First-principles data

- monoclinic Gd3CuAg2O6 [C2/m]: DD-RSH-CAM maximum local spin moment 6.981 μ_B
- Rb5AuO2Te [P4/mmm]: PBEsol GH 10.11 GPa, VRH Young's modulus 26.34 GPa, c11 40.39 GPa, c12 8.20 GPa, c13 13.19 GPa
- monoclinic Hf2SnTe3H6 [Cm]: PBEsol computed band gap Eg 0.00 eV
- rhombohedral Tl3AsSe3 [R3m]: HSE06 (remark: without LO-TO splitting) maximum zone-center phonon frequency (no LO-TO splitting) 249 cm-1